Formula	Symmetry	Case	Functional	Calculated E_gap [eV]
(1 1 0) GaMn₄Hf₅ surface	P4/mmm	8.9 Å film	HSE06 hybrid DFT	0.00
(112̄0) ZrYPSe surface	R3m	3.8 Å film	DFT (PBEsol)	0.00